First-principles data

When Au<sub>3</sub>SbSe<sub>4</sub> (C2/c) (treated as non-magnetic) is calculated with r2SCAN+rVV10, the density is 8.76 g/cm³ and the cohesive energy is 3.25 eV/atom.
When PdCu<sub>2</sub>Sb<sub>2</sub> (Pmn2<sub>1</sub>) is calculated with r2SCAN+rVV10, the density is 8.48 g/cm³, the energy above competing phases is 32 meV/atom, the cohesive energy is 3.84 eV/atom and the states at Fermi level is 0.37 per eV per atom.
When TiSbO<sub>2</sub>(CO<sub>3</sub>) (Cmcm) is calculated with r2SCAN+U+rVV10, the density is 3.81 g/cm³, the energy above competing phases is 152 meV/atom and the states at Fermi level is 0.04 per eV per atom.
When Zn<sub>3</sub>HfS<sub>5</sub> (Pnma) is calculated with r2SCAN+rVV10, the density is 4.91 g/cm³, the energy above competing phases is 24 meV/atom and the cohesive energy is 4.24 eV/atom.
When ZrMnFe (P-4m2) is calculated with DFT (r2SCAN), the density is 7.25 g/cm³, the energy above competing phases is 32 meV/atom, the cohesive energy is 4.68 eV/atom and the states at Fermi level is 0.59 per eV per atom.
We ran r2SCAN+rVV10 on Ru<sub>3</sub>Bi<sub>5</sub> (P-1) and found that its density is 10.09 g/cm³, its energy above competing phases is 65 meV/atom, its cohesive energy is 4.04 eV/atom and its states at Fermi level is 0.42 per eV per atom.
We ran DFT (r2SCAN) on Hf<sub>3</sub>BC<sub>2</sub> (R-3m) and found that its density is 12.32 g/cm³, its cohesive energy is 7.72 eV/atom and its states at Fermi level is 0.254 per eV per atom.
We ran r2SCAN+U on Mg7VO8 (P4/mmm) and found that its density is 3.85 g/cm³ and its energy above competing phases is 6 meV/atom.
We ran DFT (r2SCAN) on cobalt(III) oxide (C2/m) and found that its density is 5.72 g/cm³, its energy above competing phases is 96 meV/atom and its cohesive energy is 4.82 eV/atom. Measurements on Co2O3 (phase not stated) find a density of 5.18 g/cm³ (288 to 298 K).
We ran SCAN on bismuth niobate (P2<sub>1</sub>) and found that its density is 5.41 g/cm³. Experimentally, BiNbO4 (phase not stated) has a density of 7.297 g/cm³ (from XRD lattice parameters).
We ran r2SCAN+rVV10 on La<sub>2</sub>VTe<sub>4</sub> (P2<sub>1</sub>/c) and found that its density is 6.06 g/cm³, its energy above competing phases is 100 meV/atom and its cohesive energy is 4.77 eV/atom.
When TaNbSi<sub>2</sub>N<sub>6</sub> (Pmm2) is calculated with DFT (r2SCAN), the density is 4.89 g/cm³, the energy above competing phases is 174 meV/atom and the cohesive energy is 6.30 eV/atom.